Calculations on PdGeSe (Pca21, orthorhombic) (temperature: 300, grain: 50) with Boltzmann equation in PET-MAD, on a structure that the potential relaxed and DFT didn't yield a mean lattice thermal conductivity in grains of 50 nm at 300 K by the Boltzmann equation in a learned potential of 5.33 W/(m K).